[PBEsol] HfO2: monoclinic HfO2 with 2 Al added, and 2 Hf and 1 O removed, structure a64354: energy change from the start = -0.54 eV
[PBEsol] Si: silicon with 2 Al and 1 P added, and 4 Si removed, in charge state −2, structure 8aa329: energy change from the start = 0.16 eV